{"compound": "methylated amorphous SiO2 (a model of SiOCH), with 2.8 Si-CH3 and 1.4 OH per nm², carrying the product of O-H* + Mo(NtBu)2(NMe2)2 → O-Mo(NtBu)2(NMe2)* + HNMe2", "system": "H2 adsorbed, 1.45 nm² cell", "method": "transition-state theory on optB88-vdW//r2SCAN+rVV10", "remark": "not checked against measurements; one patch of a glass that a learned potential made; the reference surface relaxed to a lower form; the slab may have a lower form", "log10 of the molecular desorption rate constant in s⁻¹ at 350 °C": 13.1, "log10 of the molecular desorption rate constant in s⁻¹ at 450 °C": 13.0}